Calculated properties

crystal; space group; functional; elastic constant (C44) [GPa]; elastic constant (C55) [GPa]; elastic constant (C66) [GPa]
Pd3ZnO6; Cmmm, #65; r²SCAN; 9.9; 65.5; 105